First-principles data

Formula & Symmetry & Functional & Incompressibility [GPa] \\
\hline
BaCo2P2 & I4/mmm, tetragonal & r²SCAN & 89 \\
Cu5Ni2Sb4Sn4 & P-3m1, trigonal & r²SCAN & 77 \\